DFT results

- H-covered 4H-SiC(0001) with one adatom bound to each topmost Si, etch step (*C)3Si• + HF(g) → (*C)3SiF + H(g) (the dangling bond taking F from HF), 0.98 nm² cell: r2SCAN+rVV10 (remark: on the hexagonally stacked one of this polytype's two terraces) Si-F distance at the transition state (a bond that the reaction forms) 2.07 Å, fluorine–hydrogen separation in the transition state for the bond that breaks 1.26 Å, lower bound for the imaginary wavenumber at the transition state 666 1/cm